Simulation summary

r2SCAN predicts that the (001) surface of Cs2HgBr (space group Cmcm) (10.3 Å film) has a surface energy of 0.18 J/m2. SevenNet-l3i5 (machine-learned potential) gives neutral interstitial C (C_{i}) in Zr8NO3 (space group No. 12) (36-atom cell, chemical potentials of the pure elements) a formation energy of -0.80 eV. r2SCAN predicts that the (100) surface plane of YPdAs (space group No. 62) (film thickness 13.9 Å) has a mean distance to the nearest neighbour of 2.670 Å, a distance between the film's outermost nuclei of 13.25 Å and a shortest distance between two atoms of 2.506 Å. LDA gives a Cl-on-S substitution (ClS) (site 2 of 3) in La3CuGeS7 (space group No. 173) (substitution level 1/14) (remark: doubtful: it includes the strain energy of another functional's geometry) a substitution energy of 0.65 eV. PBEsol predicts that a Nb-on-Ti substitution (NbTi) (site 2 of 3) in Ti5In6 (space group No. 12) (substitution level 1/15) has a density of states within about 0.4 eV of the Fermi level of 0.856 states/eV per atom. MVS gives Sr6ZnBi2 (space group No. 157) a density of states within about 0.4 eV of the Fermi level of 0.638 states/eV per atom. r2SCAN predicts that a Cd-on-Ge substitution (CdGe) (6-fold site) in Al6Ge5 (space group No. 167) (substitution level 1/20) has a substitution energy of 1.44 eV. PBEsol gives the (100) surface of Sc4AsTe3 (space group I4/mmm) (14.2 Å film) a surface energy of 0.44 J/m2. WC predicts that the (001) surface plane of Ni5SnAs2 (space group No. 71) (film thickness 16.7 Å) has a density of states within about 0.2 eV of the Fermi level of 0.674 states/eV per atom. r2SCAN predicts that a neutral H interstitial in LiLuTe2 (space group P-3m1) (36-atom cell) has a largest shift of a host atom of 0.388 Å. HSE06 predicts that the (100) surface plane of Au3AgIn5 (space group No. 119) (film thickness 9.2 Å) has a calculated band gap of 0.00 eV. r2SCAN gives Pb substituting for Au in K3Au3As2 (space group R-3m) (1 in 12) a lattice constant a of 6.157 Å, a lattice constant c of 20.81 Å, a mean distance from the doped site to its 2 nearest neighbours of 2.996 Å and a change in volume per atom of 1.725 %. LDA gives the (110) surface plane of Ti4FePd3 (space group No. 123) (film thickness 8.0 Å) (remark: doubtful: it includes the strain energy of another functional's geometry) a surface energy of 2.36 J/m2. HISS predicts that the (100) surface plane of CoPd3Ni4 (space group No. 139) (film thickness 5.5 Å) (remark: doubtful: it includes the strain energy of another functional's geometry) has a surface energy of 1.24 J/m2. r2SCAN+SOC gives a neutral vacancy on the Ge sublattice (VGe) in TaWGe2Si2 (space group No. 123) (24-atom cell, chemical potentials of the pure elements) (remark: doubtful: it includes the strain energy of another functional's geometry) a formation energy of 2.40 eV. PBEsol gives a neutral vacancy on the Al sublattice (VAl) (4-fold site) in SrMgAl3 (space group No. 119) (45-atom supercell) a density of states within about 0.4 eV of the Fermi level of 0.365 states/eV per atom. HSE06 gives a neutral native Sc interstitial (Sc_{i}) in Sc2ZrS3 (space group No. 194) (36-atom supercell) a density of states within about 0.4 eV of the Fermi level of 0.394 states/eV per atom. HSE06 gives the (010) surface plane of ordered In0.5Al0.5N (space group No. 33) (film thickness 10.0 Å) a calculated smallest direct gap of 2.456 eV. Experimentally, In0.5Al0.5N (alloy, wurtzite, P63mc) has an optical gap of 2.56 eV (film, sputtered on sapphire, degenerate n-type 10^20-10^21 cm-3, Burstein-Moss shifted). rVV10 predicts that YAlSn2 (space group No. 123) has a density of states within about 0.4 eV of the Fermi level of 0.465 states/eV per atom. r2SCAN+rVV10 predicts that the (100) surface plane of Ni6SiS2 (space group No. 107) (film thickness 3.5 Å) has a surface energy of 1.64 J/m2. GAM predicts that the (001) surface of InSb (space group P42/mnm) (11.6 Å film) (remark: doubtful: it includes the strain energy of another functional's geometry) has a surface energy of 0.26 J/m2. r2SCAN predicts that Hf5RuZn4 (space group No. 123) has a lattice constant a of 3.263 Å and a lattice constant c of 16.41 Å. MACE-MPA-0 (machine-learned potential) gives Ta3NbV2N3 (space group P1) a shear modulus (Hill average) of 99.05 GPa, a Young's modulus (Hill average) of 264.0 GPa, a highest zone-centre vibration of the computed cell of 575.6 cm⁻¹, an energy of mixing from TaNbN and TaVN in the Cm structure of 11.47 meV/atom, a Poisson's ratio (Hill average) of 0.332 and a longitudinal speed of sound in a polycrystal of 5.900 km/s. HSE06 predicts that a Pb-on-Sc substitution (PbSc) in AlB2-type scandium diboride (x_Pb = 6.25%) has a density of states within about 0.4 eV of the Fermi level of 0.220 states/eV per atom.